Simulation summary

1. the gas-phase dissociation Sb(NCO)3 → Sb(NCO)2 + NCO: CCSD(T)//ωB97X-D3(BJ) (remark: not checked against measurements) bond dissociation energy at 0 K 3.46 eV